Task: estimate the r²SCAN+rVV10 result for Cs6PdAu2 [P-31m, #162].
Answer: largest atomic moment 0.01 μB, magnetisation 0.01 T, size of the spin polarisation at Fermi level 22 % and lead of parallel spins over the best other order 16 meV per magnetic atom

Task: estimate the DFT (r2SCAN) result for BeZrTe [I4/mmm, #139] (remark: the magnetic order is undecided).
Answer: largest atomic moment 0.56 μB, magnetisation 0.00 T, size of the spin polarisation at Fermi level 0.0 % and lead of parallel spins over the best other order -1 meV per magnetic atom

Q: What does DFT (r2SCAN) give for MnOs [Pm-3m, #221]?
A: The largest atomic moment is 3.26 μB, the magnetisation is 1.31 T, the size of the spin polarisation at Fermi level is 81 % and the lead of parallel spins over the best other order is 72.5 meV per magnetic atom.

Q: What does DFT (r2SCAN) give for La2Pa6As7 [Fm-3m, #225]?
A: The largest atomic moment is 0.88 μB, the magnetisation is 0.00 T, the size of the spin polarisation at Fermi level is 0.0 % and the lead of parallel spins over the best other order is -4 meV per magnetic atom.

Task: estimate the DFT (r2SCAN) result for Y3NiGa [C2/m].
Answer: largest atomic moment 0.16 μB, magnetisation 0.09 T, size of the spin polarisation at Fermi level 24 % and lead of parallel spins over the best other order 28 meV per magnetic atom

Q: What does DFT (r2SCAN) give for UIr3 [Pm-3m] (remark: the magnetic order is undecided)?
A: The largest atomic moment is 0.79 μB, the magnetisation is 0.09 T, the size of the spin polarisation at Fermi level is 45 % and the lead of parallel spins over the best other order is 2 meV per magnetic atom.

Q: What does DFT (r2SCAN) give for WMnB [Pnma, #62]?
A: The largest atomic moment is 1.92 μB, the magnetisation is 0.70 T, the size of the spin polarisation at Fermi level is 12 % and the lead of parallel spins over the best other order is 64 meV per magnetic atom.

Q: What does DFT (r2SCAN) give for ErCo4B4 [P42/nmc, #137] (remark: 4f moments left out; the magnetic order is undecided)?
A: The largest atomic moment is 0.63 μB, the magnetisation is 0.00 T, the size of the spin polarisation at Fermi level is 0.0 % and the lead of parallel spins over the best other order is -3 meV per magnetic atom.